formula, space group, functional, remark, formation energy from the elements [eV/atom]
intermetallic Sc3Zn7Ga2, C2/m, HSE06, doubtful: it includes the strain energy of another functional's geometry, -0.30
Ga3NAsSb, Imm2, SCAN+rVV10, doubtful: it includes the strain energy of another functional's geometry, -0.01
BiS6Sb3, P21/m, HSE06, -, -0.27
ScTi2Co3, P4/mmm, r²SCAN+rVV10, doubtful: it includes the strain energy of another functional's geometry, -0.42